First-principles data

crystal & system & theory & remark & vacuum potential energy step change from the unmodified surface, relative to the deep-slab potential [eV] \\
\hline
Si(111), with one H on each top Si atom, after replacing 5.2 H per nm² by Br & 1.15 nm² cell & RPBE//r2SCAN+rVV10 & r2SCAN+rVV10 missed its lab check on level shifts & 0.61 \\
amorphous HfO$_2$ surface with a starting OH density of 6.7 nm⁻², of which 6.7 nm⁻² has been replaced by fluorine & cell area 1.20 nm² & r2SCAN+rVV10 & a rebuilt layer, which a real surface needn't reach; one patch of a glass that a learned potential made & 2.00 \\